With HISS + one-dimensional multiphonon theory with HSE06 coupling, we obtain for a C interstitial next to a P-on-C substitution in 4H-SiC (P6_3mc, no. 186) (at the k site of the C sublattice, magnetization 1 μB (charge state +2) and 0 μB (charge state +1), metastable geometry in charge state +1) (remark: the pair isn't bound at some charges; such values missed their lab check badly, and real capture can be far faster) a direct MPE hole capture cross section at 300 K (initial charge +1) of 1.3e-20 cm².

With HSE06 + one-dimensional multiphonon theory, we obtain for a Zn-on-Ti substitution in tetragonal TiSrO3 (net spin moment: 1 μB for charge -1, 0 μB for charge -2) (remark: one charge is never the lowest (negative U); depends on the cell's size; may include a distortion of the host itself; from an extrapolated curve; other routes probably dominate; such values missed their lab check badly, and real capture can be far faster) a direct MPE hole capture cross section at 300 K (initial charge -2) of 1.8e-16 cm², a direct MPE hole capture cross section at 150 K (initial charge -2) of 1.8e-17 cm², a direct MPE hole capture cross section at 450 K (initial charge -2) of 5.4e-16 cm², a direct multiphonon hole capture coefficient at 300 K for the defect in charge state -2 of 1.2e-09 cm³/s and an Ea(σp) near 300 K, q = -2 before capture of 0.08 eV.

Calculations on a Cl-on-O substitution in baddeleyite (ZrO2) (3-fold Zr-coordinated O site, mean distance 2.09 Å, total magnetic moment 1 μB for q = +2 and 0 μB for q = +1) with HSE06 + one-dimensional multiphonon theory (remark: one charge is never the lowest (negative U); the host also self-traps holes; from an extrapolated curve; such values missed their lab check badly, and real capture can be far faster) yield a direct MPE hole capture cross section at 300 K (initial charge +1) of 1.4e-18 cm², a direct MPE hole capture cross section at 150 K (initial charge +1) of 2.4e-20 cm², a direct MPE hole capture cross section at 450 K (initial charge +1) of 9.7e-18 cm², a direct multiphonon hole capture coefficient at 300 K for the defect in charge state +1 of 9.1e-12 cm³/s and an Ea(σp) near 300 K, q = +1 before capture of 0.14 eV.

With HISS + one-dimensional multiphonon theory with HSE06 coupling, we obtain for Y on Zr's site next to a vacancy of O in HfZrO4 (Pc) (on the O site with 1 Hf + 2 Zr neighbours at a mean 2.11 Å, net spin 1 μB at charge 0 and 0 μB at charge -1, in a metastable form at charge -1) (remark: the pair isn't bound at some charges; such values missed their lab check badly, and real capture can be far faster) a direct multiphonon-emission cross section for conduction-band electron capture at 300 K, q = 0 of 8.4e-16 cm².

With HSE06 + one-dimensional multiphonon theory, we obtain for a W-on-Hf substitution next to a Si-on-Hf substitution in monoclinic HfO2 (P2_1/c, no. 14) (total magnetic moment 1 μB for q = +1 and 2 μB for q = 0, metastable configuration at q = +1) (remark: the carrier changes its orbital on the way; other routes probably dominate; such values missed their lab check badly, and real capture can be far faster) a direct multiphonon-emission cross section for conduction-band electron capture at 300 K, q = +1 of 1.1e-22 cm², a direct multiphonon-emission cross section for conduction-band electron capture at 150 K, q = +1 of 4.3e-23 cm², a direct multiphonon-emission cross section for conduction-band electron capture at 450 K, q = +1 of 4.7e-22 cm², a Cn (300 K, direct multiphonon capture, defect charge q = +1 before capture) of 1e-15 cm³/s and a thermal activation energy of σn near 300 K, electron capture at q = +1 of 0.07 eV.

Calculations on a Si-on-Al substitution in α-Al2O3 (R-3c, no. 167) (total magnetic moment 1 μB for q = 0 and 0 μB for q = -1, metastable configuration at q = 0) with HSE06 + one-dimensional multiphonon theory (remark: it has rearranged away from the named sites; one charge is never the lowest (negative U); near or past the s-wave limit, so it only shows fast capture; such values missed their lab check badly, and real capture can be far faster) yield a direct multiphonon-emission cross section for conduction-band electron capture at 300 K, q = 0 of 7.6e-14 cm², a direct multiphonon-emission cross section for conduction-band electron capture at 150 K, q = 0 of 1e-13 cm², a direct multiphonon-emission cross section for conduction-band electron capture at 450 K, q = 0 of 6.5e-14 cm², a Cn (300 K, direct multiphonon capture, defect charge q = 0 before capture) of 1.4e-06 cm³/s and a thermal activation energy of σn near 300 K, electron capture at q = 0 of -0.01 eV.

With r²SCAN + one-dimensional multiphonon theory with HSE06 coupling, we obtain for a Pd-on-Ga substitution in β-Ga2O3 (6-fold O-coordinated Ga site, mean distance 2.00 Å, total magnetic moment 1 μB for q = 0 and 2 μB for q = -1) (remark: the host also self-traps holes; from an extrapolated curve; other routes probably dominate; such values missed their lab check badly, and real capture can be far faster) a direct MPE hole capture cross section at 300 K (initial charge -1) of 6.2e-19 cm².

Calculations on a Bi-on-Ti substitution in anatase TiO2 (I4_1/amd, no. 141) (net spin moment: 1 μB for charge 0, 0 μB for charge -1) with r²SCAN + one-dimensional multiphonon theory with HSE06 coupling (remark: one charge is never the lowest (negative U); the host also self-traps holes; from an extrapolated curve; other routes probably dominate; such values missed their lab check badly, and real capture can be far faster) yield a direct MPE hole capture cross section at 300 K (initial charge -1) of 9.2e-20 cm².

Calculations on interstitial O next to Al at a substitutional site in diamond cubic Si (net spin moment: 1 μB for charge 0, 0 μB for charge -1) with HSE06 + one-dimensional multiphonon theory (remark: one charge is never the lowest (negative U); from an extrapolated curve; near or past the s-wave limit, so it only shows fast capture; such values missed their lab check badly, and real capture can be far faster) yield a direct MPE hole capture cross section at 300 K (initial charge -1) of 7.8e-13 cm², a direct MPE hole capture cross section at 150 K (initial charge -1) of 1.9e-12 cm², a direct MPE hole capture cross section at 450 K (initial charge -1) of 4.4e-13 cm², a direct multiphonon hole capture coefficient at 300 K for the defect in charge state -1 of 1.2e-05 cm³/s and an Ea(σp) near 300 K, q = -1 before capture of -0.04 eV.

Calculations on a Sc-on-Hf substitution in zircon-type HfSiO4 (net spin moment: 2 μB for charge +1, 1 μB for charge 0) with DD-r²SCAN + one-dimensional multiphonon theory with HSE06 coupling (remark: the same atoms are lower as another defect; a real capture probably passes through an excited state; from an extrapolated curve; near or past the s-wave limit, so it only shows fast capture; such values missed their lab check badly, and real capture can be far faster) yield a direct MPE hole capture cross section at 300 K (initial charge 0) of 6.1e-14 cm².

Calculations on a Pb-on-Zn substitution in zincblende ZnSe (F-43m, no. 216) (net spin moment: 1 μB for charge +1, 0 μB for charge 0) with r²SCAN + one-dimensional multiphonon theory with HSE06 coupling (remark: from an extrapolated curve; other routes probably dominate; such values missed their lab check badly, and real capture can be far faster) yield a direct multiphonon-emission cross section for conduction-band electron capture at 300 K, q = +1 of 4.1e-23 cm².

With DD-r²SCAN + one-dimensional multiphonon theory with HSE06 coupling, we obtain for a Ni-on-Y substitution in cubic Y2O3 (6-fold O-coordinated Y site, mean distance 2.28 Å, total magnetic moment 0 μB for q = +1 and 1 μB for q = 0) (remark: the host also self-traps holes; from an extrapolated curve; such values missed their lab check badly, and real capture can be far faster) a direct MPE hole capture cross section at 300 K (initial charge 0) of 1.5e-16 cm².